formula	space group	system	theory	remark	log₁₀ solubility of F (F/host atomic ratio) at 100 °C	log₁₀ solubility of F (F/host atomic ratio) at 400 °C	log₁₀ solubility of F (F/host atomic ratio) at 800 °C
Ti$_5$Si$_3$	P6$_3$/mcm, no. 193	fluorine interstitial (F$_{i}$), under 1 bar of F2, if no compound forms	RPBE on rescaled r2SCAN geometries	not checked against measurements; beyond the dilute limit, so only a formal value	41.1	20.7	11.2
Nb4N3	I4/mmm	interstitial F, F takes a site of N and pushes that atom out, under 1 bar of F2, if no compound forms	RPBE on rescaled r2SCAN geometries	not checked against measurements; the lowest interstitial has a host atom off its site, which may take a high barrier to reach; beyond the dilute limit, so only a formal value	4.8	0.9	-0.8
WSi2	I4/mmm	interstitial F, under 1 bar each of HF and H2, if no compound forms	r2SCAN+rVV10 on rescaled r2SCAN geometries	not checked against measurements	-80.1	-46.3	-30.6
Hf	P63/mmc	F trapped at a vacancy, vacancies in equilibrium, under 1 bar of F2, if no compound forms	r2SCAN	not checked against measurements; beyond the dilute limit, so only a formal value	24.9	12.4	6.6